{"formula": "HgAu2O4", "sg": "I41/a", "xc": "DD-r²SCANH with spin-orbit coupling", "calculated band gap [eV]": 2.09}
{"formula": "VSBr", "sg": "P-3m1", "xc": "r²SCAN+rVV10", "calculated band gap [eV]": 0.35}
{"formula": "IrLi4N2", "sg": "Immm", "xc": "HSE06", "calculated band gap [eV]": 0.00}
{"formula": "MnNiTeO6", "sg": "P312", "xc": "PBE", "calculated band gap [eV]": 1.07}
{"formula": "NaKCl2", "sg": "R-3m", "xc": "DD-r²SCANH", "calculated band gap [eV]": 8.87}
{"formula": "vacancy-ordered double perovskite cesium hafnium iodide", "xc": "HSEsol", "calculated band gap [eV]": 2.99}
{"formula": "GaLi", "sg": "P6_3/mmc", "xc": "r2SCAN", "calculated band gap [eV]": 0.00}
{"formula": "GaBeAsTe", "sg": "Pmn2_1", "xc": "HSE06", "calculated band gap [eV]": 2.19}
{"formula": "BeEuSi", "sg": "I4_1md", "xc": "r2SCAN", "calculated band gap [eV]": 0.00}
{"formula": "BeRu2Si", "sg": "Fm-3m", "xc": "PBE", "calculated band gap [eV]": 0.00}
{"formula": "RbCsF2", "sg": "Fm-3m", "xc": "r²SCAN+rVV10", "calculated band gap [eV]": 7.34}
{"formula": "ZrH2Si2O5", "sg": "C2", "xc": "r²SCAN+rVV10", "calculated band gap [eV]": 5.70}
{"formula": "BeLi2GeO4", "sg": "I-4", "xc": "PBE0", "calculated band gap [eV]": 7.30}
{"formula": "Al2NdSi2", "sg": "P-3m1", "xc": "PBE", "remark": "4f levels left out", "calculated band gap [eV]": 0.00}
{"formula": "TmTlTe2", "sg": "R-3m", "xc": "r²SCAN+rVV10", "remark": "4f levels left out", "calculated band gap [eV]": 0.75}
{"formula": "Cd4IrCa5", "sg": "P-1", "xc": "r2SCAN", "calculated band gap [eV]": 0.00}
{"formula": "CuLiSe", "sg": "P6_3/mmc", "xc": "HSE06+D3", "calculated band gap [eV]": 1.48}
{"formula": "Nd6O10", "sg": "C2/m", "xc": "HSE06", "remark": "4f levels left out", "calculated band gap [eV]": 5.35}
{"formula": "BaBiF6", "sg": "R-3", "case": "start: HSE06", "xc": "GW (G0W0 from HSE06)", "calculated band gap [eV]": 3.53}
{"formula": "α-ferrous sulfate", "xc": "r2SCAN", "calculated band gap [eV]": 0.98}
{"formula": "BiKCs2", "sg": "F-43m", "xc": "HSE06", "calculated band gap [eV]": 0.86}
{"formula": "Mg3Ac2N4", "sg": "P-3m1", "xc": "r2SCAN", "calculated band gap [eV]": 1.35}
{"formula": "BaLuCuSe3", "sg": "Cmcm", "xc": "DD-r²SCANH with spin-orbit coupling", "calculated band gap [eV]": 1.99}
{"formula": "Au5Ho3Sb4", "sg": "P-43m", "xc": "r2SCAN", "remark": "4f levels left out", "calculated band gap [eV]": 0.00}